Simulation summary

| compound | symmetry | theory | mean atomic volume [Å³/atom] |
|---|---|---|---|
| IrBr$_{2}$F$_{2}$ | #65 | rev-vdW-DF2 | 18.0 |